Relaxed structures from a DFT study of the Zn vacancy at the threading edge (a-type) dislocation in ZnO (P63mc)

They can include metastable forms and reference structures, such as a clean host or a free molecule. Learned potentials proposed many of the starting structures, and made any amorphous part.

The defect in the dipole's cell (O340Zn339, charge -2), relaxed in r2SCAN:
679
Lattice="27.3351 0 0 1.646 28.0585 -0.0001 0 0 10.4225" pbc="T T T"
Zn 2.581 0.539 0.004
Zn 9.411 0.636 0.005
Zn 6.011 0.668 0.008
Zn 0.813 3.104 -0.001
Zn 4.272 3.322 0.001
Zn 11.151 3.253 0
Zn 7.709 3.442 0.005
Zn 11.976 8.849 0.001
Zn 6.181 9.246 0.015
Zn 9.096 9.18 0.024
Zn 4.566 12.002 0.002
Zn 10.728 11.954 0.004
Zn 7.664 12.115 0.018
Zn 6.088 14.927 0.012
Zn 9.224 14.915 0.013
Zn 4.494 17.722 0.006
Zn 10.803 17.711 0.007
Zn 7.651 17.765 0.013
Zn 6.034 20.549 0.008
Zn 9.265 20.549 0.009
Zn 12.474 20.48 -0.001
Zn 4.291 23.24 -0.001
Zn 7.652 23.289 0.005
Zn 11.005 23.254 0.001
Zn 5.958 25.978 0.005
Zn 9.351 25.998 0.006
O 19.851 17.04 1.819
O 22.763 17.034 1.819
O 18.655 20.162 1.815
O 23.941 20.154 1.81
O 19.765 11.276 1.946
O 22.871 11.277 1.946
O 21.312 14.079 1.905
O 18.284 14.251 1.918
O 24.341 14.25 1.916
O 15.288 14.529 1.941
O 27.336 14.542 1.939
O 16.892 17.362 1.911
O 25.72 17.362 1.908
O 1.408 17.585 1.947
O 13.874 17.572 1.95
O 15.585 20.365 1.936
O 27.017 20.358 1.933
O 21.291 22.765 1.878
O 19.641 0.174 1.982
O 23.026 0.201 1.984
O 16.26 0.252 1.985
O 26.463 0.334 1.989
O 12.836 0.435 1.993
O 2.583 0.52 1.996
O 9.407 0.632 2.003
O 6.012 0.662 2.004
O 17.963 2.917 1.987
O 21.332 2.887 1.986
O 24.72 2.942 1.988
O 14.578 3.033 1.992
O 0.813 3.086 1.993
O 11.151 3.24 2.001
O 4.267 3.3 2.003
O 7.708 3.461 2.018
O 19.668 5.627 1.983
O 23.003 5.632 1.983
O 16.334 5.704 1.985
O 26.358 5.721 1.985
O 2.42 5.902 1.989
O 12.972 5.862 1.991
O 9.536 6.144 2.007
O 5.884 6.216 2.009
O 21.326 8.42 1.968
O 18.141 8.476 1.97
O 24.514 8.482 1.969
O 15.008 8.636 1.973
O 27.65 8.654 1.971
O 3.349 8.896 1.967
O 11.964 8.853 1.973
O 9.117 9.227 1.967
O 6.182 9.283 1.956
O 16.7 11.451 1.954
O 25.938 11.458 1.953
O 1.611 11.716 1.96
O 13.687 11.689 1.962
O 4.562 12.014 1.96
O 10.738 11.972 1.965
O 7.665 12.127 1.972
O 2.999 14.79 1.959
O 12.293 14.763 1.961
O 6.089 14.929 1.973
O 9.224 14.918 1.974
O 4.504 17.72 1.97
O 10.795 17.711 1.971
O 7.653 17.762 1.977
O 2.833 20.474 1.963
O 6.04 20.541 1.976
O 9.259 20.542 1.977
O 12.453 20.477 1.966
O 17.795 22.896 1.969
O 24.791 22.873 1.966
O 14.355 23.127 1.969
O 28.252 23.096 1.966
O 4.302 23.226 1.98
O 10.995 23.244 1.983
O 7.653 23.277 1.986
O 19.598 25.531 1.974
O 22.978 25.512 1.974
O 26.42 25.647 1.978
O 16.168 25.703 1.98
O 2.542 25.832 1.985
O 12.738 25.9 1.989
O 5.961 25.964 1.993
O 9.348 25.988 1.995
Zn 21.305 15.936 2.49
Zn 18.282 16.121 2.527
Zn 24.334 16.12 2.525
Zn 19.93 18.847 2.47
Zn 22.668 18.84 2.47
Zn 17.083 19.237 2.519
Zn 25.516 19.235 2.516
Zn 22.939 21.744 2.55
Zn 26.542 22.173 2.549
Zn 19.641 2.042 2.604
Zn 16.247 2.125 2.606
Zn 23.035 2.072 2.605
Zn 26.462 2.21 2.608
Zn 12.823 2.316 2.61
Zn 2.583 2.402 2.613
Zn 9.386 2.524 2.616
Zn 6.02 2.554 2.618
Zn 17.985 4.785 2.609
Zn 21.336 4.755 2.608
Zn 24.697 4.814 2.609
Zn 14.622 4.904 2.61
Zn 0.755 4.958 2.61
Zn 11.206 5.113 2.617
Zn 4.205 5.174 2.619
Zn 7.703 5.367 2.623
Zn 19.719 7.494 2.608
Zn 22.936 7.5 2.608
Zn 16.529 7.564 2.611
Zn 26.131 7.58 2.61
Zn 1.917 7.722 2.611
Zn 13.412 7.693 2.613
Zn 4.92 7.92 2.615
Zn 10.391 7.874 2.619
Zn 18.181 10.34 2.599
Zn 21.319 10.285 2.595
Zn 24.459 10.346 2.598
Zn 15.115 10.5 2.603
Zn 27.527 10.517 2.601
Zn 12.109 10.711 2.605
Zn 3.196 10.75 2.602
Zn 6.139 11.111 2.625
Zn 9.16 11.064 2.629
Zn 19.747 13.136 2.571
Zn 22.878 13.137 2.571
Zn 16.701 13.319 2.578
Zn 25.928 13.326 2.576
Zn 1.581 13.582 2.59
Zn 13.714 13.556 2.592
Zn 10.714 13.821 2.614
Zn 4.581 13.86 2.613
Zn 7.653 13.968 2.626
Zn 15.325 16.4 2.573
Zn 27.293 16.412 2.571
Zn 2.987 16.647 2.6
Zn 12.301 16.621 2.602
Zn 6.086 16.782 2.617
Zn 9.213 16.771 2.618
Zn 1.27 19.444 2.582
Zn 14.006 19.432 2.585
Zn 4.443 19.581 2.602
Zn 7.65 19.624 2.61
Zn 10.849 19.571 2.604
Zn 19.647 21.754 2.551
Zn 16.053 22.182 2.552
Zn 2.624 22.33 2.584
Zn 12.663 22.332 2.587
Zn 5.984 22.406 2.602
Zn 9.321 22.406 2.603
Zn 21.283 24.594 2.557
Zn 17.856 24.748 2.57
Zn 24.716 24.723 2.569
Zn 14.418 24.991 2.591
Zn 28.18 24.957 2.589
Zn 4.275 25.096 2.602
Zn 7.659 25.147 2.609
Zn 11.028 25.112 2.606
Zn 19.581 27.399 2.592
Zn 22.982 27.379 2.592
Zn 26.414 27.517 2.598
Zn 16.159 27.575 2.598
Zn 2.538 27.707 2.605
Zn 5.972 27.843 2.612
Zn 12.729 27.778 2.607
Zn 9.35 27.865 2.615
Zn 7.631 8.39 2.804
O 21.301 20.24 2.851
O 21.304 15.861 4.442
O 19.691 18.666 4.421
O 22.91 18.661 4.419
O 19.733 13.097 4.531
O 22.891 13.099 4.53
O 16.658 13.269 4.541
O 25.97 13.278 4.54
O 18.197 16.022 4.48
O 24.418 16.022 4.477
O 15.287 16.374 4.542
O 27.33 16.388 4.54
O 16.982 19.216 4.491
O 25.62 19.216 4.488
O 16.246 2.146 4.596
O 19.641 2.063 4.593
O 23.036 2.095 4.593
O 26.466 2.241 4.596
O 12.818 2.34 4.601
O 2.587 2.427 4.604
O 9.387 2.53 4.612
O 6.017 2.559 4.612
O 17.986 4.797 4.59
O 21.336 4.768 4.589
O 24.696 4.828 4.59
O 14.621 4.916 4.595
O 0.757 4.976 4.594
O 11.2 5.128 4.606
O 4.213 5.192 4.606
O 7.711 5.328 4.625
O 19.718 7.491 4.576
O 22.935 7.498 4.576
O 16.527 7.558 4.577
O 26.13 7.577 4.575
O 1.914 7.718 4.573
O 13.409 7.687 4.577
O 4.902 7.916 4.569
O 10.393 7.87 4.577
O 7.615 8.066 4.638
O 18.17 10.318 4.562
O 21.317 10.267 4.558
O 24.467 10.325 4.561
O 15.095 10.475 4.568
O 27.544 10.493 4.566
O 3.207 10.745 4.569
O 12.093 10.701 4.574
O 9.133 11.002 4.579
O 6.16 11.059 4.572
O 13.685 13.535 4.562
O 1.608 13.562 4.56
O 4.603 13.834 4.573
O 10.689 13.791 4.576
O 7.652 13.939 4.581
O 3.012 16.628 4.568
O 12.274 16.6 4.57
O 6.094 16.768 4.581
O 9.202 16.756 4.582
O 1.316 19.433 4.557
O 13.96 19.418 4.56
O 4.461 19.576 4.578
O 7.65 19.62 4.585
O 10.831 19.564 4.579
O 19.431 21.917 4.578
O 23.152 21.909 4.58
O 15.993 22.2 4.561
O 26.602 22.195 4.558
O 2.647 22.346 4.578
O 12.639 22.344 4.581
O 5.99 22.418 4.589
O 9.314 22.417 4.59
O 21.283 24.578 4.578
O 17.833 24.816 4.571
O 24.74 24.796 4.569
O 14.402 25.023 4.585
O 28.196 24.996 4.582
O 4.282 25.122 4.592
O 11.02 25.135 4.594
O 7.659 25.167 4.597
O 19.581 27.418 4.59
O 22.981 27.399 4.589
O 16.149 27.613 4.592
O 26.423 27.559 4.589
O 2.545 27.741 4.596
O 12.723 27.802 4.6
O 5.973 27.865 4.603
O 9.347 27.884 4.605
Zn 21.302 19.743 4.816
Zn 19.817 16.917 5.143
Zn 22.795 16.911 5.139
Zn 16.915 17.367 5.132
Zn 25.697 17.37 5.13
Zn 16.267 0.248 5.203
Zn 19.64 0.169 5.205
Zn 23.018 0.2 5.203
Zn 12.84 0.446 5.209
Zn 26.458 0.352 5.208
Zn 2.581 0.54 5.215
Zn 9.411 0.636 5.217
Zn 6.011 0.669 5.219
Zn 17.964 2.92 5.21
Zn 21.331 2.891 5.21
Zn 14.581 3.038 5.209
Zn 24.716 2.951 5.209
Zn 0.813 3.103 5.21
Zn 4.272 3.322 5.212
Zn 11.151 3.252 5.211
Zn 7.709 3.441 5.216
Zn 19.667 5.629 5.208
Zn 23.002 5.635 5.207
Zn 16.331 5.704 5.204
Zn 26.361 5.724 5.201
Zn 2.439 5.909 5.187
Zn 12.96 5.862 5.194
Zn 9.501 6.166 5.178
Zn 5.941 6.269 5.167
Zn 21.325 8.418 5.206
Zn 18.142 8.47 5.207
Zn 24.511 8.477 5.206
Zn 15.011 8.624 5.209
Zn 27.643 8.643 5.207
Zn 11.976 8.848 5.212
Zn 3.329 8.896 5.208
Zn 6.181 9.245 5.226
Zn 9.096 9.179 5.235
Zn 19.761 11.268 5.196
Zn 22.873 11.27 5.196
Zn 16.691 11.435 5.199
Zn 25.943 11.444 5.198
Zn 1.605 11.714 5.2
Zn 13.69 11.685 5.202
Zn 4.567 12.001 5.213
Zn 10.727 11.953 5.215
Zn 7.664 12.114 5.229
Zn 21.311 14.067 5.161
Zn 18.259 14.219 5.176
Zn 24.365 14.22 5.175
Zn 15.289 14.528 5.179
Zn 27.334 14.542 5.178
Zn 3.001 14.784 5.205
Zn 12.289 14.754 5.207
Zn 6.089 14.926 5.223
Zn 9.223 14.915 5.224
Zn 1.399 17.582 5.195
Zn 13.882 17.566 5.197
Zn 4.499 17.722 5.217
Zn 10.798 17.711 5.218
Zn 7.651 17.766 5.224
Zn 18.63 20.12 5.16
Zn 23.971 20.114 5.159
Zn 15.585 20.36 5.191
Zn 27.018 20.358 5.188
Zn 2.83 20.484 5.208
Zn 12.456 20.483 5.211
Zn 6.038 20.551 5.219
Zn 9.261 20.551 5.22
Zn 21.29 22.634 5.204
Zn 17.789 22.915 5.163
Zn 24.798 22.897 5.164
Zn 14.366 23.138 5.198
Zn 28.241 23.112 5.196
Zn 4.295 23.243 5.211
Zn 7.652 23.291 5.217
Zn 11.002 23.257 5.212
Zn 19.609 25.497 5.18
Zn 22.965 25.479 5.18
Zn 16.176 25.71 5.197
Zn 26.411 25.66 5.197
Zn 2.535 25.852 5.209
Zn 12.745 25.911 5.21
Zn 5.958 25.979 5.216
Zn 9.35 26 5.217
O 21.307 19.936 6.704
O 21.312 14.085 7.11
O 18.273 14.248 7.134
O 24.353 14.246 7.132
O 27.339 14.538 7.15
O 19.833 16.998 7.068
O 22.783 16.988 7.064
O 16.884 17.361 7.107
O 25.73 17.361 7.104
O 18.565 20.21 7.097
O 24.038 20.201 7.095
O 27.03 20.349 7.149
O 19.641 0.172 7.194
O 23.025 0.2 7.195
O 16.26 0.251 7.196
O 26.465 0.338 7.199
O 12.833 0.439 7.203
O 2.583 0.521 7.207
O 9.407 0.633 7.214
O 6.012 0.662 7.216
O 17.964 2.916 7.199
O 21.332 2.886 7.198
O 24.719 2.942 7.199
O 14.578 3.032 7.203
O 0.814 3.087 7.204
O 11.15 3.241 7.213
O 4.268 3.3 7.215
O 7.708 3.461 7.23
O 19.668 5.627 7.194
O 23.002 5.632 7.194
O 16.334 5.704 7.197
O 26.357 5.721 7.196
O 2.42 5.902 7.2
O 12.972 5.861 7.202
O 9.535 6.144 7.218
O 5.884 6.216 7.22
O 21.326 8.422 7.179
O 18.141 8.476 7.181
O 24.513 8.482 7.18
O 15.007 8.635 7.184
O 27.65 8.652 7.182
O 3.349 8.895 7.178
O 11.963 8.852 7.184
O 9.117 9.226 7.178
O 6.182 9.282 7.168
O 19.764 11.278 7.158
O 22.872 11.279 7.157
O 16.697 11.447 7.166
O 25.94 11.454 7.165
O 1.612 11.714 7.171
O 13.687 11.687 7.174
O 4.563 12.013 7.172
O 10.737 11.971 7.176
O 7.665 12.126 7.184
O 15.285 14.525 7.152
O 3.002 14.789 7.17
O 12.291 14.761 7.173
O 6.09 14.928 7.185
O 9.224 14.918 7.185
O 1.415 17.583 7.16
O 13.868 17.57 7.163
O 4.506 17.72 7.181
O 10.793 17.711 7.183
O 7.653 17.763 7.189
O 15.574 20.356 7.153
O 2.84 20.476 7.175
O 6.042 20.542 7.188
O 9.258 20.543 7.19
O 12.447 20.478 7.178
O 21.289 22.726 7.198
O 17.763 22.94 7.153
O 24.823 22.918 7.153
O 14.352 23.129 7.181
O 28.255 23.097 7.178
O 4.303 23.228 7.192
O 10.994 23.245 7.194
O 7.653 23.278 7.198
O 19.597 25.525 7.177
O 22.979 25.506 7.176
O 16.161 25.713 7.189
O 26.427 25.658 7.187
O 2.543 25.833 7.196
O 12.736 25.901 7.2
O 5.961 25.965 7.204
O 9.347 25.989 7.206
Zn 19.968 18.9 7.644
Zn 22.641 18.886 7.638
Zn 19.48 21.875 7.697
Zn 23.097 21.856 7.692
Zn 19.641 2.041 7.816
Zn 16.248 2.125 7.817
Zn 23.034 2.072 7.816
Zn 26.463 2.213 7.82
Zn 12.822 2.319 7.822
Zn 2.583 2.403 7.825
Zn 9.386 2.525 7.827
Zn 6.02 2.554 7.829
Zn 17.986 4.785 7.82
Zn 21.335 4.755 7.82
Zn 24.696 4.814 7.82
Zn 14.623 4.903 7.822
Zn 0.755 4.959 7.822
Zn 11.205 5.114 7.828
Zn 4.205 5.174 7.83
Zn 7.703 5.367 7.834
Zn 19.719 7.495 7.82
Zn 22.935 7.5 7.819
Zn 16.53 7.564 7.822
Zn 26.131 7.58 7.821
Zn 1.918 7.721 7.823
Zn 13.412 7.692 7.825
Zn 4.921 7.919 7.827
Zn 10.391 7.874 7.83
Zn 18.182 10.34 7.811
Zn 21.319 10.288 7.807
Zn 24.458 10.346 7.81
Zn 15.113 10.497 7.815
Zn 27.53 10.514 7.814
Zn 3.197 10.749 7.813
Zn 12.108 10.71 7.816
Zn 6.14 11.11 7.836
Zn 9.16 11.063 7.84
Zn 19.748 13.142 7.78
Zn 22.877 13.143 7.779
Zn 16.695 13.313 7.795
Zn 25.935 13.32 7.793
Zn 1.585 13.579 7.802
Zn 13.71 13.554 7.803
Zn 10.713 13.819 7.826
Zn 4.583 13.858 7.825
Zn 7.654 13.967 7.838
Zn 21.306 15.94 7.751
Zn 18.263 16.119 7.769
Zn 24.355 16.116 7.767
Zn 15.322 16.397 7.78
Zn 27.299 16.409 7.778
Zn 2.992 16.644 7.814
Zn 12.296 16.618 7.815
Zn 6.087 16.781 7.829
Zn 9.211 16.771 7.829
Zn 17.056 19.21 7.797
Zn 25.549 19.207 7.796
Zn 1.284 19.441 7.8
Zn 13.994 19.429 7.803
Zn 4.448 19.58 7.817
Zn 7.65 19.623 7.823
Zn 10.845 19.57 7.818
Zn 16.043 22.173 7.767
Zn 26.551 22.164 7.764
Zn 2.626 22.331 7.798
Zn 12.661 22.332 7.801
Zn 5.985 22.407 7.814
Zn 9.32 22.407 7.815
Zn 21.284 24.605 7.782
Zn 17.844 24.78 7.796
Zn 24.729 24.755 7.796
Zn 14.415 24.992 7.804
Zn 28.183 24.959 7.802
Zn 4.276 25.097 7.814
Zn 7.659 25.148 7.821
Zn 11.027 25.113 7.818
Zn 19.582 27.396 7.803
Zn 22.981 27.376 7.803
Zn 26.418 27.526 7.81
Zn 16.155 27.584 7.811
Zn 2.539 27.708 7.817
Zn 5.972 27.844 7.823
Zn 12.728 27.779 7.819
Zn 9.35 27.866 7.827
Zn 7.631 8.389 8.015
O 19.87 18.767 9.525
O 22.727 18.757 9.52
O 19.737 13.097 9.739
O 22.887 13.098 9.738
O 21.305 15.864 9.694
O 18.237 16.056 9.721
O 24.38 16.054 9.719
O 27.313 16.393 9.749
O 19.45 21.97 9.717
O 23.129 21.96 9.713
O 16.244 2.148 9.806
O 19.641 2.064 9.805
O 23.038 2.097 9.804
O 26.467 2.24 9.808
O 12.818 2.34 9.813
O 2.587 2.427 9.815
O 9.387 2.53 9.823
O 6.017 2.559 9.824
O 17.985 4.798 9.802
O 21.336 4.769 9.801
O 24.697 4.83 9.801
O 14.621 4.918 9.806
O 0.757 4.976 9.805
O 11.201 5.129 9.817
O 4.213 5.192 9.818
O 7.71 5.328 9.836
O 19.718 7.491 9.788
O 22.936 7.498 9.787
O 16.527 7.56 9.788
O 26.13 7.578 9.786
O 1.913 7.719 9.785
O 13.41 7.69 9.789
O 4.901 7.917 9.781
O 10.394 7.871 9.789
O 7.615 8.067 9.85
O 18.17 10.319 9.774
O 21.317 10.266 9.77
O 24.467 10.327 9.773
O 15.1 10.48 9.781
O 27.54 10.498 9.779
O 3.206 10.747 9.78
O 12.095 10.703 9.785
O 9.133 11.004 9.79
O 6.16 11.06 9.784
O 16.674 13.282 9.758
O 25.956 13.29 9.756
O 13.692 13.538 9.774
O 1.602 13.565 9.772
O 4.6 13.836 9.784
O 10.692 13.793 9.788
O 7.652 13.941 9.792
O 15.305 16.379 9.752
O 3.003 16.632 9.781
O 12.283 16.603 9.783
O 6.091 16.769 9.793
O 9.205 16.757 9.794
O 17.052 19.219 9.752
O 25.547 19.219 9.75
O 1.288 19.438 9.774
O 13.988 19.423 9.777
O 4.452 19.577 9.791
O 7.65 19.621 9.798
O 10.84 19.565 9.793
O 16.009 22.207 9.771
O 26.584 22.202 9.769
O 2.642 22.345 9.791
O 12.644 22.344 9.793
O 5.989 22.417 9.801
O 9.315 22.416 9.802
O 21.283 24.632 9.779
O 17.834 24.812 9.793
O 24.738 24.791 9.792
O 14.403 25.021 9.797
O 28.195 24.994 9.795
O 4.281 25.12 9.804
O 11.02 25.133 9.806
O 7.659 25.166 9.809
O 19.578 27.426 9.799
O 22.985 27.407 9.799
O 16.148 27.611 9.805
O 26.424 27.557 9.802
O 2.545 27.739 9.808
O 12.723 27.801 9.812
O 5.973 27.864 9.814
O 9.347 27.883 9.817
Zn 19.864 17.062 10.272
Zn 22.752 17.055 10.273
Zn 18.84 20.127 10.288
Zn 23.752 20.119 10.285
Zn 21.291 22.651 10.307
Zn 19.64 0.169 10.414
Zn 23.02 0.203 10.415
Zn 16.264 0.251 10.415
Zn 12.839 0.446 10.421
Zn 26.459 0.351 10.42
Zn 17.964 2.92 10.421
Zn 21.331 2.891 10.421
Zn 14.58 3.04 10.421
Zn 24.717 2.952 10.42
Zn 19.667 5.629 10.419
Zn 23.002 5.636 10.418
Zn 16.331 5.705 10.415
Zn 26.362 5.726 10.412
Zn 2.439 5.91 10.399
Zn 12.96 5.864 10.405
Zn 9.501 6.167 10.389
Zn 5.94 6.27 10.379
Zn 21.325 8.418 10.417
Zn 18.142 8.471 10.418
Zn 24.511 8.478 10.417
Zn 15.013 8.628 10.42
Zn 27.642 8.647 10.418
Zn 3.329 8.897 10.42
Zn 19.762 11.271 10.406
Zn 22.872 11.272 10.405
Zn 16.697 11.445 10.409
Zn 25.939 11.453 10.408
Zn 1.604 11.716 10.412
Zn 13.691 11.687 10.414
Zn 21.312 14.072 10.375
Zn 18.281 14.243 10.379
Zn 24.344 14.242 10.378
Zn 15.296 14.533 10.391
Zn 27.327 14.548 10.389
Zn 2.997 14.786 10.417
Zn 12.293 14.755 10.418
Zn 16.932 17.374 10.359
Zn 25.681 17.376 10.357
Zn 1.385 17.584 10.404
Zn 13.895 17.568 10.405
Zn 15.635 20.36 10.395
Zn 26.966 20.356 10.393
Zn 2.812 20.48 10.419
Zn 17.815 22.9 10.412
Zn 24.77 22.88 10.409
Zn 14.377 23.133 10.407
Zn 28.23 23.107 10.405
Zn 19.607 25.505 10.4
Zn 22.967 25.488 10.4
Zn 16.177 25.707 10.412
Zn 26.41 25.656 10.411
Zn 2.534 25.849 10.42
Zn 12.746 25.908 10.421
